ScTiPt2 (space group No. 8)
functional: r²SCAN
net magnetic moment μ: 0.00 μB/atom

CaMgO2 (space group No. 14)
functional: r²SCAN
net magnetic moment μ: 0.00 μB/atom

Ag3CdFe3F14 (space group No. 166)
functional: r²SCAN
remark: the magnetic order is undecided
net magnetic moment μ: 0.24 μB/atom

Mo2Ni3Si Laves phase
functional: r²SCAN
remark: the magnetic order is undecided
net magnetic moment μ: 0.24 μB/atom

SrMnGeO5 (space group P212121)
functional: r2SCAN+U
net magnetic moment μ: 0.38 μB/atom

AgF (space group No. 194)
functional: r²SCAN
net magnetic moment μ: 0.00 μB/atom

NiZrWN4 (space group I4/mcm)
functional: r²SCAN
net magnetic moment μ: 0.00 μB/atom

Ir2O3F (space group No. 2)
functional: r²SCAN
remark: the magnetic order is undecided
net magnetic moment μ: 0.05 μB/atom